According to HSE12s, orthorhombic Na2PbI4 [Cmmm] has a B0 of 10 GPa. At the r2SCAN level, a neutral Se vacancy in Cs2Mn3Se4 [Ibam] (36-atom cell) (remark: not the ground state) shows a net magnetic moment of the simulation cell (spin only) of 60 Bohr magnetons and a largest atomic spin magnetic moment of 4.562 Bohr magnetons. According to optB86b-vdW, Ag substituting for Pt (site 3 of 4) in Mg2RuPt9 [P4/mmm] (1 in 18) has a D(E) averaged from about 0.4 eV below to about 0.4 eV above EF of 0.950 states/eV per atom. According to r²SCAN+rVV10, a sheet of orthorhombic CrSeBr [Pmmn] (1 layer) has an electron affinity of 5.7 eV. According to rSCAN, a neutral Al vacancy in TiAl2 [I4/mmm] (27-atom cell) has a D(E) averaged from about 0.4 eV below to about 0.4 eV above EF of 0.632 states/eV per atom. According to MACE-MPA-0 (machine-learned potential), monoclinic Ti3Zr2C2N3 [C2/m] has a min. optical phonon freq. at Γ (imag. as negative) of 134.7 cm-1. According to LDA, As substituting for S (next to 1 In, 2 Mg and 1 Sc) in MgScInS4 [Imma] (1 in 16) (remark: doubtful: it includes the strain energy of another functional's geometry) has an energy of substitution of 2.9 eV. At the PBEsol level, orthorhombic CaMg2CdTeSe3 [Immm] shows a B0 of 58 GPa.